First-principles data

Within DD-RSH-CAM with spin-orbit coupling, BaNiP$_2$ in Pmma, no. 51 is found to have an offset of the lowest direct gap above the band gap calculated with DD-RSH-CAM of 0.96 eV. Within DD-RSH-CAM with spin-orbit coupling, chalcopyrite CuAlS$_2$ is found to have an offset of the lowest direct gap above the band gap calculated with DD-RSH-CAM of 0.00 eV. VTcTe in F$\bar{4}$3m, no. 216 was studied in DD-RSH-CAM with spin-orbit coupling, where its offset of the lowest direct gap above the band gap calculated with DD-RSH-CAM equals 0.61 eV. YBi$_2$AlO$_6$ in R3, no. 146 was studied in DD-RSH-CAM with spin-orbit coupling, where its offset of the lowest direct gap above the band gap calculated with DD-RSH-CAM equals 0.00 eV.